orthorhombic Ba2MgTe3 (Pnma) by r²SCAN+rVV10 -> mass per unit volume 5.08 g/cm³, decomposition energy (negative if stable) -7 meV atom⁻¹, cohesive energy of the solid 4.06 eV per atom
monoclinic Y2PtGa3 (Cm) by r2SCAN -> mass per unit volume 8.12 g/cm³, decomposition energy (negative if stable) 26 meV atom⁻¹, cohesive energy of the solid 4.70 eV per atom, density of states at the Fermi level 0.39 per eV per atom